First-principles data

1. a-HfO2 with OH coverage of 6.7 nm⁻², surface Hf atom (bonded to 6 O, and to N of the adsorbate; 3.3 Å below the adsorbate-free surface's top heavy atom) beside intact adsorbed N2H4, coverage = 0.84/nm2: HSE06 ΔSCF on r2SCAN+rVV10 geometries (remark: its lab check passed, but had no case like this; one small patch, and a learned potential made the glass; less sure for a transition metal in a compound) EB(Hf 4f7/2) − EB(substrate Hf 4f7/2) 0.29 eV